Cl_i in elemental silicon-I (μ_tot(q = +1) = 0 μB, μ_tot(q = 0) = 1 μB) was studied in DD-r2SCAN (remark: such values missed their lab check), where its vertical photoionization energy for electron emission from charge state 0 equals 0.23 eV and its vertical optical emission energy, defect to valence band, charge 0 before capture equals 0.92 eV.
Within r2SCAN+rVV10, the etch step (*O)3SiF + SF4(g) → (*O)2SiF2 + *OSF3 (SF4 breaking the Si-O back bond) on a-SiO2 (4.1 OH/nm²) (at the silicon atom that originally has one 1.58 Å Si-F bond and 1.60, 1.61 and 1.63 Å Si-O bonds, losing the 1.60 Å bond, 1.45 nm² per cell) (remark: this method missed its lab check on barriers; one patch of a glass that a learned potential made; one site of one small amorphous model; the reference surface relaxed to a lower form; the surface is metastable, as it has a lower form) is found to have a barrier height ΔE‡ above the adsorbed pre-reaction complex of 0.91 eV, a transition state energy E_TS referenced to the free reactants of 0.36 eV, a reverse barrier height of 0.21 eV and an overall activation energy (maximum energy increase from any state to any subsequent state) of 0.91 eV.